Calculated properties

Crystal  Symmetry  System  Method  Remark  Result
the aqueous cleavage of the Si-N bond of Si(OH)2-NH in the ring Si(OH)2NH(SiH2NH) (a cluster model of silicon nitride) by water (helped by H3PO4)  -  3 further explicit waters, etchant at 1 mol/L, associative path  ωB97M-V/SMD//B3LYP-D4  this method missed its lab check; the change with temperature is unreliable; ωB97M-V's Si-N barriers are far below those from measured etch rates  overall free-energy barrier ΔG‡ (80 °C, largest climb from the reactants or any earlier minimum) 26.1 kJ mol⁻¹; log10 k (Eyring, per bond, k in s⁻¹, 80 °C, 1 M etchant) 9.0; overall free-energy barrier ΔG‡ (160 °C, largest climb from the reactants or any earlier minimum) 41.6 kJ mol⁻¹; log10 k (Eyring, per bond, k in s⁻¹, 160 °C, 1 M etchant) 7.9
ZrSi2  #63  randomly located zirconium vacancy defects (V_Zr), c = 2.9/100 per lattice site, or 9% relative to Zr sites only, static ions, directional average  r2SCAN + Kubo-Greenwood on PBEsol geometries  not checked against measurements  ρ0 122 μΩ cm; ratio of residual resistivity ρ0 to defect content 41 μΩ cm per % of sites
amorphous TiO2 with 4.1 OH per nm²  -  reaction O-H* + MoO2Cl2 → O-MoO2Cl* + HCl at a full inhibitor layer of 3-hexyne (bound by hexyne + H* → C6H11*; 2.7 per nm²), 1.46 nm² cell  r2SCAN+rVV10  not checked against measurements; an unconfirmed saddle; one patch of a glass that a learned potential made  energy of the transition state with respect to the separated reactants -0.48 eV; transition-state energy relative to the adsorbed state 0.28 eV; ΔETS, inhibited minus uninhibited surface, each at its best site 0.39 eV
native copper oxide modeled as Cu2O(100) with 5.6 bridging OH nm⁻²  -  reaction O-H* + HfCpCl3 → O-Hf(C5H5)Cl2* + HCl (HfCpCl3 = trichloro(cyclopentadienyl)hafnium), at a gas pressure of 10 Pa, in a 1.43 nm² simulation cell  transition-state theory on optB88-vdW//r2SCAN+rVV10  r2SCAN+rVV10 missed its lab check on sticking probabilities; includes a rearrangement of the surface  Arrhenius activation energy of the reaction from the adsorbed state at 250 °C 0.53 eV; log10 of the rate constant from the adsorbed state in s⁻¹ at 250 °C 7.4
Ni5Al3  Cmmm  axes c < a < b  r²SCAN  -  lattice constant a 6.577 Å; unit cell dimension b 7.402 Å; c 3.728 Å
initially bare InP(110), after adsorbing 2.0 HBr per nm²  -  1.47 nm² cell  HSE06//r2SCAN+rVV10  r2SCAN+rVV10 missed its lab check on level shifts  highest occupied energy level in the top half of the slab with respect to vacuum -6.37 eV; conduction band edge of the slab's upper half on the absolute (vacuum) scale -4.50 eV
gas-phase addition pathway from MoO2Cl2 + BCl3 to MoO(BCl2O)Cl3  -  -  r2SCAN-D4//ωB97X-D3(BJ)  not checked against measurements  reaction enthalpy ΔHr (298 K) -53.6 kJ mol⁻¹
bare α-Al2O3(0001)  -  surface Al atom (bonded to 5 O; 0.7 Å below the adsorbate-free surface's top heavy atom) beside reacted InMe3 (split into CH3In (on O) and 2 × CH3 (on Al)), coverage 0.73 per nm²  HSE06 ΔSCF on r2SCAN+rVV10 geometries  its lab check passed, but had no case like this; its calibration, in a metal, may not carry over; other products may be lower  Al 2p3/2 binding energy (referenced to the vacuum level of the adsorbate-free surface, calibrated to one measured line) 78.45 eV